First-principles data

At the TASK level, a regular Si-Si bond with added 2 H near the interface of SiO2 on Si(001) (model 2) (depth in Si = 1.9 Å, relative to interface 1) (remark: one site in one model; shallow levels aren't counted; the defect moves or rebonds away from this site) shows a most stable charge state over the full Si bandgap of 0.00 e.
According to TASK, an Si2=N• dangling bond near the Si2N2O/Si(001) interface (d_int = 3.2 Å (in a-Si2N2O, from interface #2)) (remark: one site in one model; shallow levels aren't counted) has a most stable charge state over the full Si bandgap of -1 e.
According to r2SCAN, an O vacancy near the interface of Hf0.5Zr0.5O2/SiO2 on Si(001) (0.9 Å into the amorphous Hf0.5Zr0.5O2 from interface 3, the second interface of SiO2 with Hf0.5Zr0.5O2, at a site bonded to 1 Si + 2 Zr) (remark: one site in one model; shallow levels aren't counted) has a most stable charge state over the full Si bandgap of 0.00 e.
According to HISS, a Si dangling bond (backed by two Si and one O) with B in place of the Si near the interface of HfO2/SiO2 on Si(001) (0.6 Å into the silicon from its upper (001) interface with SiO2 (interface 1)) (remark: one site in one model; shallow levels aren't counted) has a most stable charge state over the full Si bandgap of 0.00 e.
At the TASK level, an N dangling bond (backed by two Si) near the interface of Si3N4 on Si(001) (3.4 Å into the amorphous Si3N4 from interface 1) (remark: one site in one model; shallow levels aren't counted) shows a most stable charge state over the full Si bandgap of -1 e.
At the HSE06 level, a dangling bond on a Si atom back-bonded to three Si atoms, with Cl added, near the interface between HfO2 and Si(001) (0.7 Å inside the Si from interface 2, where its bottom (001) surface meets HfO2) (remark: one site in one model; shallow levels aren't counted; a lower structure may be missing; the passivant also bonds to other atoms) shows a most stable charge state over the full Si bandgap of 0.00 e.
According to r2SCAN, O interstitial near the Si(001) interface with Si4O5N2 (8.1 Å into the Si from interface 1, bonded to 2 Si at charge 0) (remark: one site in one model; shallow levels aren't counted) has a most stable charge state over the full Si bandgap of 0.00 e.
At the HSE06 level, interstitial O near the interfaces of the Si(001)/SiO2/ZrO2 stack (3.2 Å into the amorphous ZrO2 from interface 3, the second interface of SiO2 with ZrO2, bonded to 3 Zr at charge -2) (remark: one site in one model; shallow levels aren't counted) shows a most stable charge state over the full Si bandgap of -2 e.
At the HISS level, a dangling bond on a Si atom back-bonded to three Si atoms, with F added, near the interface between Al2O3 and Si(001) (0.9 Å into the silicon from its upper (001) interface with Al2O3 (interface 1)) (remark: one site in one model; shallow levels aren't counted; a lower structure may be missing; the passivant also bonds to other atoms) shows a most stable charge state over the full Si bandgap of 0.00 e.